{"compound": "wurtzite AlN", "space_group": "P63mc", "system": "Hf on Al's site next to Li on Al's site, charge 0, spin 1/2, about C1 symmetry", "method": "HSE06", "net spin on all the Al atoms [electrons]": 0.00, "net spin on all the Hf atoms [electrons]": 0.00, "net spin on all the Li atoms [electrons]": 0.03, "net spin on all the N atoms [electrons]": 0.96}